{"formula": "missing O atom near the interface of SiO2 on a relaxed Si0.25Ge0.75(001) substrate", "case": "interface 1, depth 1.5 Å into a-SiO2, 2 silicon neighbors", "xc": "r2SCAN meta-GGA", "remark": "one site in one model; shallow levels aren't counted", "stable charge across the gap of Si0.25Ge0.75 [e]": 0.00}